Calculated properties

O-site vacancy in amorphous quaternary In–Ga–Zn–O, In:Ga:Zn = 1:2:1 (mean over O sites bonded to 3 In + 1 Ga) was studied in DFT (r2SCAN) (remark: a learned potential made the glass; not checked against measurements), where its energy relative to the average O site, charge +2 equals -0.13 eV.
Within DFT (r2SCAN), interstitial H in amorphous In-Zn oxide (In:Zn = 2:1) (mean over O sites bonded to 3 In) (remark: a learned potential made the glass; not checked against measurements) is found to have an energy relative to the average O site, charge +1 of -0.20 eV.
O-site vacancy in amorphous quaternary In–Ga–Zn–O, In:Ga:Zn = 2:3:1 (mean over O sites bonded to 1 In + 3 Ga) was studied in DFT (r2SCAN) (remark: a learned potential made the glass; not checked against measurements), where its energy relative to the average O site, charge +2 equals 0.08 eV.
Within DFT (r2SCAN), interstitial H in amorphous In-Ga-Zn oxide (In:Ga:Zn = 2:1:2) (mean over O sites bonded to 4 In) (remark: a learned potential made the glass; not checked against measurements) is found to have an energy relative to the average O site, charge +1 of 0.35 eV.
O-site vacancy in amorphous quaternary In–Ga–Zn–O, In:Ga:Zn = 1:3:6 (mean over O sites bonded to 2 In + 2 Zn) was studied in DFT (r2SCAN) (remark: a learned potential made the glass; not checked against measurements), where its energy relative to the average O site, charge +2 equals -0.17 eV.
an O vacancy in amorphous InGaZnO4 of low density (5.53 g/cm³) (mean over O sites bonded to 2 In + 1 Ga) was studied in DFT (r2SCAN) (remark: a learned potential made the glass; not checked against measurements), where its energy relative to the average O site, charge +2 equals 0.01 eV.
O-site vacancy in amorphous quaternary In–Ga–Zn–O, In:Ga:Zn = 2:1:1 (mean over O sites bonded to 1 In + 1 Ga + 2 Zn) was studied in DFT (r2SCAN) (remark: a learned potential made the glass; not checked against measurements), where its energy relative to the average O site, charge +2 equals -0.11 eV.
Within DFT (r2SCAN), O-site vacancy in amorphous quaternary In–Ga–Zn–O, In:Ga:Zn = 4:2:3 (mean over O sites bonded to 1 In + 1 Ga + 2 Zn) (remark: a learned potential made the glass; not checked against measurements) is found to have an energy relative to the average O site, charge +2 of 0.12 eV.
Within DFT (r2SCAN), interstitial hydrogen in amorphous indium gallium zinc oxide (In:Ga:Zn = 2:2:1) (mean over O sites bonded to 2 In + 1 Zn) (remark: a learned potential made the glass; not checked against measurements) is found to have an energy relative to the average O site, charge +1 of -0.46 eV.
Within DFT (r2SCAN), an O vacancy in amorphous In-Ga-Zn oxide (In:Ga:Zn = 5:1:3) (mean over O sites bonded to 2 In + 1 Ga + 1 Zn) (remark: a learned potential made the glass; not checked against measurements) is found to have an energy relative to the average O site, charge +2 of 0.09 eV.
interstitial hydrogen in amorphous indium gallium zinc oxide (In:Ga:Zn = 1:4:1) (mean over O sites bonded to 2 In + 2 Ga) was studied in DFT (r2SCAN) (remark: a learned potential made the glass; not checked against measurements), where its energy relative to the average O site, charge +1 equals 0.27 eV.
Within DFT (r2SCAN), H at an interstitial site in amorphous In-Ga oxide (In:Ga = 1:1 at. ratio) (mean over O sites bonded to 3 In) (remark: a learned potential made the glass; not checked against measurements) is found to have an energy relative to the average O site, charge +1 of -0.29 eV.
Within DFT (r2SCAN), V_O defect in amorphous In-Zn oxide, In/Zn = 1/3 (mean over O sites bonded to 1 In + 3 Zn) (remark: a learned potential made the glass; not checked against measurements) is found to have an energy relative to the average O site, charge +2 of -0.03 eV.
Within DFT (r2SCAN), interstitial H in amorphous In-Ga-Zn oxide (In:Ga:Zn = 1:1:4) (mean over O sites bonded to 2 In + 1 Ga + 1 Zn) (remark: a learned potential made the glass; not checked against measurements) is found to have an energy relative to the average O site, charge +1 of 0.21 eV.
interstitial hydrogen in amorphous indium gallium zinc oxide (In:Ga:Zn = 5:1:6) (mean over O sites bonded to 4 Zn) was studied in DFT (r2SCAN) (remark: a learned potential made the glass; not checked against measurements), where its energy relative to the average O site, charge +1 equals -0.02 eV.
Within DFT (r2SCAN), interstitial hydrogen in amorphous indium gallium zinc oxide (In:Ga:Zn = 2:1:3) (mean over O sites bonded to 3 In + 1 Ga) (remark: a learned potential made the glass; not checked against measurements) is found to have an energy relative to the average O site, charge +1 of 0.02 eV.